{"formula": "Sn3Ti5O", "sg": "P6_3/mcm, #193", "case": "neutral antisite tin on the titanium sublattice (8-fold site), 36-atom host supercell, chemical potentials taken from the elemental phases", "xc": "r2SCAN+D3(BJ)-ATM", "remark": "doubtful: it includes the strain energy of another functional's geometry", "E_f [eV]": 2.69}
{"formula": "InSc3N4", "sg": "Cmmm, #65", "case": "yttrium-for-scandium substitution (site 3 of 3), 1 out of 12", "xc": "r2SCAN+D3(BJ)-ATM", "substitution energy E_sub [eV]": 0.70}
{"formula": "Ni2MoSi3(11-20)", "sg": "R3m, #160", "case": "3.7 Å thick film", "xc": "r2SCAN meta-GGA", "surface energy γ [J/m2]": 1.83}
{"formula": "AlB2P2As(100)", "sg": "C2, #5", "case": "10.3 Å thick film", "xc": "HSE06 hybrid DFT", "VBM depth below vacuum [eV]": 5.28}
{"formula": "Ni5Pt2Pd", "sg": "Cmmm, #65", "xc": "PBEsol+DMFT", "calculated bandgap energy [eV]": 0.00}
{"formula": "NiVP", "sg": "P-62m, #189", "case": "iron-for-nickel substitution, 1 out of 9", "xc": "HSE06 hybrid DFT", "remark": "doubtful: the average over energy may be far from the value at the Fermi level itself, and can even change the other way", "density of states N(E) averaged over approximately EF ± 0.4 eV [states/eV per atom]": 0.459}
{"formula": "Ni4Mo", "sg": "I4/m, #87", "xc": "DFT-LDA", "density of states N(E) averaged over approximately EF ± 0.2 eV [states/eV per atom]": 1.027}
{"formula": "In3AsSb2", "sg": "P3m1, #156", "case": "neutral vacant antimony site (site 1 of 4), 36-atom host supercell, chemical potentials taken from the elemental phases", "xc": "HSE06 hybrid DFT", "remark": "doubtful: it includes the strain energy of another functional's geometry", "E_f [eV]": 2.73}